Calculated properties

Formula, Space group, Theory, Lowest zone-centre optic mode frequency (negative when imaginary) [1/cm]
beta-Mg3As2, P-3m1, DFT-r2SCAN, 113.1